{"formula": "mercury difluoride", "sg": "#62", "xc": "DFT (r2SCAN)", "remark": "without LO-TO splitting", "highest Γ-point phonon frequency [cm-1]": 384}